Calculations on the hafnium zirconium nitride HfZrN$_{2}$ (P$\bar{6}$m2) (under biaxial strain of -3.6% in the (0001) plane, other dimensions fixed) with LDA+SOC yield a N(E) within ~0.2 eV of E$_{F}$ of 0.264 states/eV per atom.
Calculations on Ir (P6$_{3}$/mmc) with PBEsol yield a N(E) within ~0.2 eV of E$_{F}$ of 1.009 states/eV per atom and an avg. Fermi velocity v$_{F}$ of 5.662 10⁵ m/s.
Calculations on La2RuAlO6 (P4/mmm) (at 7.5 GPa) with PBE yield a N(E) within ~0.2 eV of E$_{F}$ of 0.347 states/eV per atom.
With PBEsol, we obtain for InGaAsSb (P3m1) (on the lattice of InGaPSb) a N(E) within ~0.2 eV of E$_{F}$ of 0.066 states/eV per atom.
Calculations on Li$_{2}$PbNP (P4/mmm) with PBE yield a N(E) within ~0.2 eV of E$_{F}$ of 0.522 states/eV per atom.
Calculations on the zirconium niobium nitride ZrNbN$_{2}$ (P4/mmm) (-3% [110] uniaxial strain) with PBE yield a N(E) within ~0.2 eV of E$_{F}$ of 0.436 states/eV per atom and a longitudinal stress in uniaxial tension (+) or compression (−) of -19.33 GPa.
Calculations on Mo2PtNi (Pmmm) (on the lattice of Fe2PtNi) with PBEsol yield a N(E) within ~0.2 eV of E$_{F}$ of 0.813 states/eV per atom and an avg. Fermi velocity v$_{F}$ of 3.576 10⁵ m/s.
With r2SCAN, we obtain for TiTa2NbN4 (R3m) a N(E) within ~0.2 eV of E$_{F}$ of 0.418 states/eV per atom.
Calculations on the gold bismuth oxide AuBiO$_{2}$ (P4mm) with LDA (remark: doubtful) yield a N(E) within ~0.2 eV of E$_{F}$ of 0.130 states/eV per atom.
Calculations on NiCu5 (C2/m) (+1% biaxial strain in the (001) plane) with LDA yield a N(E) within ~0.2 eV of E$_{F}$ of 0.399 states/eV per atom, an elastic strain energy of 2.223 meV atom⁻¹ and an average in-plane stress (σ$_{xx}$ + σ$_{yy}$)/2 (tensile > 0) of 3.503 GPa.
Calculations on TiTa3Nb2C3 (Cm) with r2SCAN yield a N(E) within ~0.2 eV of E$_{F}$ of 0.351 states/eV per atom.
With PBEsol, we obtain for corundum V$_{2}$O$_{3}$ (R$\bar{3}$c) (remark: doubtful) a N(E) within ~0.2 eV of E$_{F}$ of 0.304 states/eV per atom and an electron spin polarization in an energy window around E$_{F}$ of 19.51 %.
Calculations on Pd$_{2}$GeBi (Cm) (-1% [100] uniaxial strain) with PW91 yield a N(E) within ~0.2 eV of E$_{F}$ of 0.353 states/eV per atom.
Calculations on PbPN$_{3}$ (Amm2) (using the MoPN$_{3}$ cell parameters) with PBEsol yield a N(E) within ~0.2 eV of E$_{F}$ of 0.053 states/eV per atom.
With PBE, we obtain for the vanadium hafnium silicide VHfSi$_{2}$ (Pmmm) (using the VTiSi$_{2}$ cell parameters) a N(E) within ~0.2 eV of E$_{F}$ of 0.644 states/eV per atom and an avg. Fermi velocity v$_{F}$ of 4.233 10⁵ m/s.
Calculations on Cu$_{3}$GeO$_{4}$ (Cm) (at a pressure of 6 GPa) with rev-vdW-DF2 yield a N(E) within ~0.2 eV of E$_{F}$ of 0.730 states/eV per atom.